DFT results

Calculations on a gain peak (mostly the Si-H stretch of SiH bonded to three Si; the lower in wavenumber of 2 such) in the infrared difference spectrum (after less before, reacting groups only, field normal to the surface, 20 cm-1 line width) of the step Si-H* + Hf(MeCp)2Me(OMe) → Si-Hf(MeCp)2(OMe)* + CH4 on Si(100)-(2×1), with one H on each dimer atom (1.2 nm² cell) with r2SCAN+rVV10 (remark: the product may have lower forms) yield a harmonic vibrational frequency of 2138 cm-1.
With HSE06 on r2SCAN+rVV10 geometries, we obtain for monolayer GaS on a polar monolayer of CuGaP2Se6 (√3×√3 on 1×1 cells, rotated by 30°, the polar layer strained to fit, the polar layer's dipole towards GaS, which lies on its side with the Cu) (remark: not checked against measurements) an E_VBM referred to the vacuum level above, at Γ after zone folding into the supercell BZ of -5.860 eV, a layer 1 character of the valence-band maximum (bottom layer = 1) of 100 %, a layer 2 character of the valence-band maximum (bottom layer = 1) of 0.00 %, a conduction-band minimum (CBM) at Γ in the folded zone, measured from the upper vacuum level of -3.875 eV, a projected weight of the lowest-energy conduction band state on layer 1 from the bottom of 92 % and a projected weight of the lowest-energy conduction band state on layer 2 from the bottom of 8 %.
Calculations on the pre-reaction complex of the gas-phase ligand exchange RuF₅ + GeH₄ → RuHF₄ + GeH₃F (quartet) with PBE0-D3(BJ)//ωB97X-D3(BJ) (remark: not checked against measurements) yield an enthalpy relative to the separated reactants at 298 K of -73.5 kJ/mol.
Calculations on a Cl atom (bonded to Si, and to Zn of the surface) of intact adsorbed SiMe3Cl on bare zinc-blende ZnS(110) (coverage 0.82 per nm²) with PBEsol ΔSCF on r2SCAN+rVV10 geometries (remark: not checked against measurements) yield a core-level shift (CLS) of Cl 2p3/2 with respect to Cl bound to Si in the free chlorotrimethylsilane molecule of -0.13 eV.
Calculations on the F_O–Ti_Hf center in HfZrO₄ (Pc) (polar orthorhombic phase, Hf and Zr in alternate (001) planes, charge 0, spin 1/2, on the O site with 2 Hf and 1 Zr at a mean 2.11 Å, about C1 symmetry, nucleus: O with 1 Hf at 2.02 Å, 1 Zr at 2.11 Å and 1 Ti at 2.12 Å, 2.12 Å from the atom with the most spin) with r2SCAN on HSE06 geometries (remark: in a test radical the isotropic part was over 25% off the all-electron value) yield an isotropic part of the ¹⁷O hyperfine tensor of -0.01 MHz and an anisotropic ¹⁷O hyperfine coupling constant b (A∥ = a + 2b) of -1.88 MHz.
Calculations on a Zn atom (bonded to 4 O; 3.24 Å from the defect) at an O vacancy (charge +2; the missing O was bonded to 2 In and 2 Zn; nearest metals In at 2.4 Å, Zn at 2.5 Å, Zn at 2.7 Å, In at 2.8 Å and Zn at 2.9 Å) in a-InZnO (In:Zn = 1:2) with HSE06 on r2SCAN geometries (remark: such values missed their lab check; a learned potential made the glass; includes a lasting rearrangement of the glass) yield an electric quadrupole interaction constant C_Q(⁶⁷Zn) of 27.1 MHz.
Calculations on the O_As–v_Ga center in GaAs (charge -2, C3v symmetry, local vibrational mode: the only one, 2-fold degenerate) with HSE06 at r2SCAN's lattice (remark: the cell may be too small) yield a harmonic wavenumber for a supercell of 64 lattice sites with single-k-point sampling of 403 cm-1.
Calculations on the reaction MoH2Cp2* → MoH2(cyclo[CCHCHCHCH])(Cp)* + H* on Mo(321) precovered with 10.8 H per nm² (1.67 nm² cell) with harmonic transition-state theory on r2SCAN+rVV10//rev-vdW-DF2 (remark: the same calculation in rev-vdW-DF2 missed its lab check on clean surfaces' barriers; an adsorbate's ring lies on the surface, and has nearly left its metal; may be too fast, as any rise to the separated fragments isn't counted) yield a lg(k_fwd/s⁻¹) at 200 °C of 10.1, a lg(k_fwd/s⁻¹) at 300 °C of 10.5 and a lg(k_fwd/s⁻¹) at 400 °C of 10.8.
Calculations on the point defect Pt_Al in sapphire (Al₂O₃) (charge +2, spin 1/2, about C1 symmetry, nucleus: Al with 6 O at 1.84 to 1.97 Å, 3.35 Å from the atom with the most spin) with DD-PBE0 on HSE06 geometries yield a quadrupole coupling constant CQ(²⁷Al) of -2.07 MHz and an integrated spin magnetization in the atom's Voronoi volume of -0.003 electrons.
Calculations on an ordered monolayer of the thiol C12H23F3S (R-SH → RS* + ½ H2, R = 12,12,12-trifluorododecyl) on bare RuAl(110) (3.19 molecules per nm², 2 per cell) with rev-vdW-DF2 (remark: r2SCAN+rVV10's magnetism here may be an artefact) yield a number of gauche defects in the tails of 0 per cell, a mean number of surface anchoring bonds of 2.5 per molecule, a mean S_ads–Ru_surf bond length of 2.34 angstrom and a S(molecule)–Al(surface) bond length of 2.70 angstrom.
Calculations on COOH adsorbed on Ir(211) precovered with 1.6 (EtCp) per nm² (1.82 nm² cell) with rev-vdW-DF2 (remark: this method missed its lab check on clean surfaces; the clean surface's cell may differ in width) yield an E_ads − E_ads(clean surface), positive if weaker of 0.01 eV.
Calculations on N migration by the interstitial mechanism in Ag (Fm-3m) (under 1 bar each of NH3 and H2, as if the solution stayed dilute and no compound formed) with r2SCAN + harmonic transition-state theory (remark: this method missed its lab check on diffusivities) yield a log₁₀ of the permeability Φ (atoms m⁻¹ s⁻¹) at 100 °C of -36.4, a log₁₀ of the permeability Φ (atoms m⁻¹ s⁻¹) at 400 °C of -9.4 and a log₁₀ of the permeability Φ (atoms m⁻¹ s⁻¹) at 800 °C of 3.3.
With r2SCAN with HSE06 band edges, we obtain for the point defect Zr_Si in Si₂CN₄ (Aea2) (remark: may be too deep; the carriers may be the host's own; a charge may not be stable; such peaks were too low in GaN) a free-to-bound emission peak (radiative hole capture, initial q = -2) of 3.03 eV.
With harmonic transition-state theory on RPBE//rev-vdW-DF2, we obtain for CH₃CH₂I(ads) → C₂H₅(ads) + I(ads) on Ru(0001) with 1.3 nm⁻² of preadsorbed 2,3-dimethylbutadiene (1.59 nm² cell, dmbd: 2,3-dimethylbutadiene) (remark: further bonds break past the saddle) a lg(k_fwd/s⁻¹) at 200 °C of 11.2, a lg(k_fwd/s⁻¹) at 300 °C of 11.5, a lg(k_fwd/s⁻¹) at 400 °C of 11.7 and a log10(k_rev/s⁻¹) at 300 °C, per site at unit coverages of 1.6.
Calculations on SiGe etching by aqueous OH⁻ plus N(CH₃)₄⁺ (cluster Si(GeH₃)₃-GeH₃, Si-Ge bond broken) (3 further explicit waters, etchant at 1 mol/L, its parts already together, associative path) with LC-ωPBE-D3(BJ)/SMD//B3LYP-D4 (remark: this method missed its lab check; no saddle was found, so a constrained structure stands in for it) yield a G_rel(TS2) at 25 °C (Si–Ge bond rupture, isolated reactants = 0) of 63.4 kJ/mol.
Calculations on the C_Si–Mg_Si center in 4H-SiC (4H polytype, charge 0, spin 1, on the hexagonal site of Si and the quasi-cubic site of Si, about C1 symmetry, nucleus: C with 3 Si at 1.85 to 1.86 Å, with the most spin) with r2SCAN on HSE06 geometries (remark: the ground state is unsure) yield an integrated spin magnetization in the atom's Voronoi volume of 0.726 electrons.